Simulation summary

At the DFT (r2SCAN) level, orthorhombic CsMgZn3As2P [Pmm2, No. 25] shows a distance to the next valence band of 0.00 eV.
At the r²SCAN+U level, tetragonal Sr2CoTiO6 [P4/mmm, No. 123] shows a calculated whole band gap of the insulating spin of 0.58 eV.